{"formula": "ScCp3 adsorbed on Al/Sc-terminated Al3Sc(111) precovered with 10.3 Sc per nm²", "case": "slab cell with a surface area of 2.03 nm²", "xc": "r²SCAN+rVV10//rev-vdW-DF2", "remark": "the same calculation in rev-vdW-DF2 missed its lab check on clean surfaces; may include the slab's own magnetism; an adsorbed state may be short-lived; it may split as it lands", "adsorption energy (negative values indicate binding) [eV]": -4.23}
{"formula": "Si2H6 adsorbed on the Mo(321) surface precovered with 10.8 × 10^14 F atoms/cm²", "case": "slab cell with a surface area of 1.11 nm²", "xc": "optB88-vdW//rev-vdW-DF2", "remark": "the same calculation in rev-vdW-DF2 missed its lab check on clean surfaces; an adsorbate has partly split; an adsorbed state may be short-lived; it may split as it lands", "adsorption energy (negative values indicate binding) [eV]": -0.98, "change in adsorption energy relative to the clean surface (positive = weaker binding) [eV]": 1.55}
{"formula": "Al(C2H5)3 on Al/Ni-terminated NiAl(110) with 1.2 iPr-amd nm⁻² preadsorbed", "case": "1.64 nm² cell, iPr-amd: N,N'-diisopropylacetamidinate", "xc": "rev-vdW-DF2", "remark": "this method missed its lab check on clean surfaces; the layer rearranges into a higher form than its reference, and a lower one may exist", "adsorption energy (negative values indicate binding) [eV]": -0.71}
{"formula": "HCN adsorbed on Si-terminated NbSi2(10-12) precovered with 2.0 N per nm²", "case": "1.53 nm² cell", "xc": "RPBE//rev-vdW-DF2", "remark": "the same calculation in rev-vdW-DF2 missed its lab check on clean surfaces; the surface itself rearranges; the search may have missed a lower arrangement of the layer", "adsorption energy (negative values indicate binding) [eV]": -1.20, "change in adsorption energy relative to the clean surface (positive = weaker binding) [eV]": 0.16}
{"formula": "CH2CHNH2 adsorbed on Al-terminated Ni2Al3(10-11)", "xc": "RPBE//rev-vdW-DF2", "remark": "the same calculation in rev-vdW-DF2 missed its lab check", "adsorption energy (negative values indicate binding) [eV]": -1.54, "formation energy relative to CH4(g), NH3(g) and H2(g) [eV]": 1.48}
{"formula": "Ir(CH2CHCH2)3(ads) on NH-precovered Ir(211) with a NH areal density of 7.7 × 10^14 cm⁻²", "case": "slab cell with a surface area of 1.82 nm²", "xc": "r²SCAN+rVV10//rev-vdW-DF2", "remark": "the same calculation in rev-vdW-DF2 missed its lab check on clean surfaces", "adsorption energy (negative values indicate binding) [eV]": -2.60, "change in adsorption energy relative to the clean surface (positive = weaker binding) [eV]": 3.72}
{"formula": "C2H4 on the Ge(100)-(2×1):H surface, one H on every dimer atom", "case": "coverage 0.78 × 10¹⁴ cm⁻², molecular state", "xc": "HSE06-D3//r²SCAN+rVV10", "remark": "not checked against measurements; at best metastable, as a reacted form is lower in r2SCAN+rVV10", "E_ads (negative for stable adsorption) [eV]": -0.23}
{"formula": "CoCl2_ad on the CoSi(100) facet terminated by both Co and Si in the presence of 20.5 preadsorbed cobalt atoms per nm²", "case": "slab cell with a surface area of 1.17 nm²", "xc": "optB88-vdW//rev-vdW-DF2", "remark": "the same calculation in rev-vdW-DF2 missed its lab check on clean surfaces; it may split as it lands", "adsorption energy (negative values indicate binding) [eV]": -4.28, "change in adsorption energy relative to the clean surface (positive = weaker binding) [eV]": -0.43}
{"formula": "H2/RhSi(011) (MnP-type, b < a < c setting, Si-terminated) with 8.8 Cl/nm² preadsorbed", "case": "slab cell with a surface area of 1.58 nm²", "xc": "RPBE//rev-vdW-DF2", "remark": "the same calculation in rev-vdW-DF2 missed its lab check on clean surfaces", "adsorption energy (negative values indicate binding) [eV]": 0.19}
{"formula": "trisilylamine adsorbed on fluorinated bixbyite In2O3(111), with 3.4 bridging F per nm²", "case": "coverage 0.56 × 10¹⁴ cm⁻², molecular state", "xc": "RPBE-D3//r²SCAN+rVV10", "remark": "not checked against measurements; at best metastable, as a reacted form is lower in r2SCAN+rVV10; a bond of the surface opens", "E_ads (negative for stable adsorption) [eV]": -0.60}
{"formula": "EtSH adsorbed on GaN(0001), with three F for every four top Ga atoms", "case": "coverage 0.95 × 10¹⁴ cm⁻², molecular state", "xc": "ωB97M-V//r²SCAN+rVV10", "remark": "not checked against measurements; the slab has an unscreened polarization field; a bond of the surface opens", "E_ads (negative for stable adsorption) [eV]": -1.81}
{"formula": "BCl3 adsorbed on β-Si3N4(10-10) with 4.5 NH2 and 4.5 NH per nm²", "case": "coverage 0.76 per nm², intact", "xc": "ωB97M-V//r²SCAN+rVV10", "remark": "not checked against measurements", "E_ads (negative for stable adsorption) [eV]": -1.84}